DFT results

| crystal | case | functional | length of the new B-Ga bond in the product [Å] |
|---|---|---|---|
| H/Si(001)-(2×1), H-covered everywhere but the reaction site | reaction B2H6(g) → BH3* + BH3(g) (dissociative adsorption; one BH3 stays on the Ga atom) at the two atoms of one dimer (bare Si and bare Ga), 2.36 nm² cell | r2SCAN+rVV10 | 2.29 |